First-principles data

## wurtzite AlN doped with Si (6.25% of cation sites), charge-compensated by cation vacancies (2.08% of cation sites), cell and ions relaxed to zero stress, one Al44Si3N48 SQS cell, single ferroelectric domain
DFT (LDA) results
remark: not checked against measurements
piezoelectric constant e33: 1.66 C m⁻²
piezoelectric constant e31: -0.65 C m⁻²
piezoelectric constant e15: -0.37 C m⁻²
e31,f piezoelectric coefficient of a substrate-clamped film: -1.15 C m⁻²